DFT results

* TiN(001)/monoclinic HfO2(010)/TiN(001) capacitor with excess oxygen (3.7 atoms/nm²), O atom (bonded to 1 Al at 1.84 Å and 2 Hf at 2.04 to 2.22 Å; bonded to the added Al; 2.0 Å into the monoclinic HfO2(010) from the electrode's outer plane) at Al on Ti's site (in the electrode's outer plane) in a stack: LAK ΔSCF on r²SCAN geometries (remark: atoms' shifts narrowly missed their lab check; one small model of the interface; the oxide's binding energies are probably too high) O 1s binding energy relative to the Fermi level, calibrated to one measured line 530.72 eV
* the reaction TaCl5* + AlH3* → AlH3Cl* + TaCl4* on Al-terminated Al3Ta(110): harmonic transition-state theory on optB88-vdW//rev-vdW-DF2 (remark: the same calculation in rev-vdW-DF2 missed its lab check on barriers; the program warned about an electronic state) base-10 logarithm of the per-site reverse rate constant in s⁻¹ at 300 °C and unit coverages 0.1